Computed values

RuAl(110) (clean surface), F atom (in CF; bonded to C) of reacted CF2 (split into CF (on Ru) and F (on Al)), surface concentration Γ = 1.00 nm⁻² by r2SCAN+rVV10 (remark: other products may be lower) => bond length F-C 1.33 Å, height above the adsorbate-free surface's top heavy atom 2.6 Å
am-InGaZnO4 with a surface OH concentration of 6.9 per nm², F atom (bonded to C; one of 6 alike) of intact adsorbed hexafluoroacetylacetone (enol), surface concentration Γ = 0.86 nm⁻² by r2SCAN+rVV10 (remark: one small patch, and a learned potential made the glass; the surface is metastable, as it has a lower form; at best metastable, as a reacted form is lower; a bond of the surface opens) => bond length F-C 1.33 Å, height above the adsorbate-free surface's top heavy atom 3.0 Å